VRu$_{2}$Ga [Pm$\bar{3}$m, cubic]
functional: PET-MAD-S 1.6 (machine-learned potential)
bulk modulus B: 208 GPa

WTi$_{2}$VO$_{8}$ [P2/m, monoclinic]
functional: DFT (r2SCAN)
length of lattice vector a: 4.642 Å
b-axis length: 2.943 Å
cell parameter along the c axis: 9.362 Å
calculated density: 5.954 g/cm³
mean nearest-neighbour distance: 1.915 Å
angle β between the conventional lattice vectors a and c: 90.87 °